Simulation summary

| compound | space group | system | method | remark | result | measured |
|---|---|---|---|---|---|---|
| cubic copper oxide (Cu₂O) | Pn3̄m | (311) slab, t_film = 3.8 Å | HISS | - | electron affinity χ 3.92 eV | Cu2O (cuprite, Pn-3m): electron affinity 3.1 eV (300 K, approximate) |
| monoclinic ordered HfSe₁.₂₅Te₀.₇₅ | Pm | neutral H in an interstitial position, simulation box of 24 atoms | HSE06+D3(BJ) | - | computed largest gap near EF 0.587 eV; computed HOMO-LUMO gap 0.000 eV | - |
| GeS2 | I-42d | - | r2SCAN0 | - | computed largest gap near EF 4.620 eV; computed HOMO-LUMO gap 4.620 eV | GeS2 (amorphous, glass): optical gap 3.2 eV (approximate) |
| monoclinic cesium barium cadmium selenide (Cs₂BaCd₂Se₄) | C2/m | Cl on the Se site (3-fold site), 1/12 substitution | DSH | - | computed HOMO-LUMO gap 1.211 eV; total spin magnetic moment of the cell 1 μ_B; largest on-site spin moment 0.136 μ_B | - |
| cubic rubidium rhenium chloride (Rb₂ReCl₆) | Fm3̄m | (111) slab, t_film = 23.0 Å | PBEsol | not the ground state | IP 5.16 eV | - |
| monoclinic W₄MoS₇Se₃ | Cm | neutral W self-interstitial, 30-atom cell, μi = μi(pure element) | rVV10 | - | E_f 4.28 eV | - |
| NaCl-type InAs | - | Se on the As site, 1/16 substitution | LDA | doubtful | density of states N(E) averaged over approximately EF ± 0.4 eV 0.515 states/eV per atom | - |
| CsRbCaCl4 | I4mm | (100) surface, 10.6 Å film | GAM | doubtful: it includes the strain energy of another functional's geometry | specific surface energy 0.18 J/m² | - |